PBE predicts that alpha-cristobalite SiO2 (P41212) has an E − E(Cc) of 0.16 meV per atom.

PBE+D3(BJ) predicts that Janus SnSSe has an E − E(Cc) of -88.95 meV per atom.

r²SCAN gives zinc-blende SiGe (remark: doubtful: it includes the strain energy of another functional's geometry) an E − E(Cc) of 8.07 meV per atom.